DFT results

| compound | symmetry | functional | volume [Å³ per atom] |
|---|---|---|---|
| Rb3NbSe2Te2 | Fmm2, orthorhombic | r2SCAN+rVV10 | 38.9 |